The (001) surface plane of barium tungstate (P2_1/m) (14.6 Å thick layer) was studied in GGA-PBEsol, where its ionisation energy equals 6.52 eV.
Within GGA-PBEsol, neutral antisite Zn on the Te sublattice (ZnTe) in Zn4Se3Te (Amm2) (calculated in a cell of 32 atoms) (remark: doubtful: the moment doesn't fit the electron count, so bands are partly filled on this k-mesh) is found to have a net spin magnetic moment per cell of 1.778 μB and a maximum local spin moment of 0.201 μB.
A thin (110)-oriented layer of La3Zn2Al (~13 Å thick, outermost Al replaced by In) was studied in r²SCAN, where its computed E_gap equals 0.00 eV.
A neutral Ir vacancy in Hf5IrGa2 (Fmmm) (32-atom cell) was studied in r²SCAN, where its average DOS within approximately ±0.4 eV of the Fermi level equals 0.874 states/eV per atom.
Within HSE, Cu4SiGeTe6 (Cm) is found to have an average DOS within approximately ±0.4 eV of the Fermi level of 0.086 states/eV per atom and a mixing energy relative to Cu2GeTe3 and Cu2SiTe3 in the Imm2 structure of -0.205 meV per atom.
Within HSE, the (100) surface plane of plutonium oxyfluoride (P4/nmm) (5.9 Å thick layer) is found to have a net magnetization of 1.67 μ_B/atom.
S on the As site (SAs) in CuZnAs (Cmc2_1) (substituted fraction x = 1/8) was studied in r2SCAN+D3(BJ)-ATM, where its ΔE_sub equals 0.11 eV.
Se on the P site (SeP) (next to 3 Nb and 3 Ti) in TiNb3C2P2 (P3m1) (substituted fraction x = 1/8) was studied in GGA-PBEsol, where its average DOS within approximately ±0.4 eV of the Fermi level equals 0.308 states/eV per atom.
Within GGA-PBEsol, Sb substituting for Si in HfRh4Zn2Si (P4/mmm) (1 in 4) is found to have an average DOS within approximately ±0.4 eV of the Fermi level of 0.281 states/eV per atom.
Within LDA, a neutral Te vacancy (next to 3 Hf) in a sheet of Hf2PtSe4Te2 (27-atom cell) (remark: doubtful) is found to have an EA of 4.94 eV.
Within PBEsol+DMFT, the (101) surface plane of CaCoF4 (I4_1/a) (9.4 Å thick layer) is found to have a computed E_gap of 5.52 eV.
Within r2SCAN+D3(BJ)-ATM, a neutral Ir vacancy (site 3 of 3) in WIr2Rh (Amm2) (32-atom cell, from the pure elements) is found to have a defect formation enthalpy ΔHf of 2.76 eV.
Al substituting for Ga in ZnGa2Se4 (P-42m) (1 in 8) was studied in r²SCAN, where its a-axis lattice constant equals 5.461 Å, its unit-cell parameter c equals 5.631 Å, its average of the 4 shortest interatomic distances from the doping site equals 2.411 Å and its relative change in mean atomic volume equals -0.046 %.
Within LDA, the (11-20) surface plane of AlB2-type ScZn2 (6.4 Å thick layer) is found to have a WF of 4.32 eV.
Within BLYP, Fe5Al4Si (P4/mmm) is found to have a computed E_gap of 0.00 eV.
In on the Si site (InSi) in PuRu2Si2 (I4/mmm) (substituted fraction x = 1/10) was studied in OFR2, where its average DOS within approximately ±0.4 eV of the Fermi level equals 1.419 states/eV per atom, its spin polarization P close to the Fermi level equals 61.65 %, its net spin magnetic moment per cell equals 25.52 μB and its maximum local spin moment equals 4.981 μB.